{"formula": "In₃GaP₃As", "sg": "R3m", "xc": "LDA", "formation energy per atom [eV per atom]": -0.23}
{"formula": "Ti₃Si₄C₇", "sg": "R3m", "xc": "optB88-vdW", "remark": "doubtful: it includes the strain energy of another functional's geometry", "formation energy per atom [eV per atom]": -0.24}
{"formula": "Zr₂TiTe₆", "sg": "C2/m", "xc": "rev-vdW-DF2", "formation energy per atom [eV per atom]": -0.85}
{"formula": "ZrTiZn", "sg": "I4mm", "xc": "MS2", "remark": "doubtful: it includes the strain energy of another functional's geometry", "formation energy per atom [eV per atom]": -0.17}
{"formula": "CdGaBiTe2Se2", "sg": "C2", "xc": "LDA", "remark": "doubtful: it includes the strain energy of another functional's geometry", "formation energy per atom [eV per atom]": -0.20}
{"formula": "K₂AgYI₆", "sg": "R3", "xc": "WC", "remark": "doubtful: it includes the strain energy of another functional's geometry", "formation energy per atom [eV per atom]": -1.55}
{"formula": "ordered GaP₀.₈Sb₀.₂", "sg": "R3m", "xc": "SG4", "formation energy per atom [eV per atom]": -0.26}
{"formula": "RbCaAt₃", "sg": "P6₃/mmc", "xc": "r²SCAN", "formation energy per atom [eV per atom]": -1.80}
{"formula": "Ca3Mg3Ge2O2", "sg": "Fmm2", "xc": "LDA", "formation energy per atom [eV per atom]": -1.41}
{"formula": "MgHf₂Zr", "sg": "P4mm", "xc": "WC", "formation energy per atom [eV per atom]": 0.02}
{"formula": "TaMo₃S₄Se₄", "sg": "P3m1", "xc": "LDA", "remark": "doubtful: it includes the strain energy of another functional's geometry", "formation energy per atom [eV per atom]": -0.86}
{"formula": "HfPd2Ag", "sg": "P4/mmm", "xc": "HSE06", "formation energy per atom [eV per atom]": -0.52}
{"formula": "MnAg₃S₄", "sg": "I4̄2m", "xc": "r²SCAN", "formation energy per atom [eV per atom]": -0.29}
{"formula": "Y₂Co₄SiGeAs₂", "sg": "Amm2", "xc": "r²SCAN", "formation energy per atom [eV per atom]": -0.73}
{"formula": "ordered Ca₀.₈Sr₀.₂O", "sg": "I4/m", "xc": "PBEsol", "formation energy per atom [eV per atom]": -2.97}
{"formula": "Ti₃AlB₄", "sg": "Pmmm", "xc": "r2SCAN-L", "remark": "doubtful: it includes the strain energy of another functional's geometry", "formation energy per atom [eV per atom]": -0.86}